Calculated properties

Formula, Space group, Theory, Magnetization M [μB/atom]
Th2SiP, R-3m, DFT-PBEsol, 0.00